When niobium mononitride (space group P63mc) is calculated with GGA-PBE, the electronic DOS in a window of about ±0.2 eV centered on the Fermi energy is 0.296 states/eV per atom and the mean Fermi speed is 3.188 10⁵ m/s.

When CdCoO2 (space group P-4m2) is calculated with GGA-PBEsol (remark: not the ground state), the electronic DOS in a window of about ±0.2 eV centered on the Fermi energy is 0.500 states/eV per atom, the mean Fermi speed is 1.651 10⁵ m/s, the spin polarization around the Fermi energy is -90.58 % and the maximum local spin moment is 2.526 Bohr magnetons.

We ran DFT-LDA on WMo (space group Cmmm) (uniaxially strained by +1% along [001]) and found that its electronic DOS in a window of about ±0.2 eV centered on the Fermi energy is 0.538 states/eV per atom and its mean Fermi speed is 8.049 10⁵ m/s.

We ran SCAN on Li2SrGa2 (space group I4/mmm) (ε_biax = +2% in the (001) plane) and found that its electronic DOS in a window of about ±0.2 eV centered on the Fermi energy is 0.297 states/eV per atom, its strain energy per atom is 2.875 meV atom⁻¹ and its direction-averaged in-plane stress σip (positive for tension) is 1.145 GPa.

When Al2B2N3P (space group R3m) is calculated with DFT-LDA, the electronic DOS in a window of about ±0.2 eV centered on the Fermi energy is 0.065 states/eV per atom.

We ran GGA-PBEsol on Pd5InAs (space group P4/mmm) (ε_biax = +1.5% in the (001) plane) and found that its electronic DOS in a window of about ±0.2 eV centered on the Fermi energy is 0.169 states/eV per atom, its strain energy per atom is 4.971 meV atom⁻¹ and its direction-averaged in-plane stress σip (positive for tension) is 3.459 GPa.

We ran GGA-PBE on TiNb2N3 (space group I4/mmm) (uniaxially strained by -1% along [110]) and found that its electronic DOS in a window of about ±0.2 eV centered on the Fermi energy is 0.467 states/eV per atom, its strain energy per atom is 2.217 meV atom⁻¹ and its σ_uniaxial (tensile > 0) is -6.583 GPa.

We ran GGA-PBE on a sheet of ferrous selenide (under an in-plane biaxial strain of +1%) (remark: doubtful) and found that its electronic DOS in a window of about ±0.2 eV centered on the Fermi energy is 0.675 states/eV per atom.

We ran GGA-PBEsol on NiSbSe4 (space group P2/m) (ε_biax = +1.5% in the (001) plane) and found that its electronic DOS in a window of about ±0.2 eV centered on the Fermi energy is 0.472 states/eV per atom, its strain energy per atom is 2.169 meV atom⁻¹ and its direction-averaged in-plane stress σip (positive for tension) is 1.199 GPa.

We ran DFT-LDA on HfZrVN3 (space group P3m1) (remark: doubtful) and found that its electronic DOS in a window of about ±0.2 eV centered on the Fermi energy is 0.513 states/eV per atom.

We ran DFT-LDA on TaWN2 (space group P3m1) (uniaxially strained by -2% along [0001]) and found that its electronic DOS in a window of about ±0.2 eV centered on the Fermi energy is 0.654 states/eV per atom, its mean Fermi speed is 3.162 10⁵ m/s, its strain energy per atom is 4.622 meV atom⁻¹ and its σ_uniaxial (tensile > 0) is -6.109 GPa.

We ran GGA-PBEsol on CGe2Si7 (space group R3m) (remark: doubtful) and found that its electronic DOS in a window of about ±0.2 eV centered on the Fermi energy is 0.090 states/eV per atom.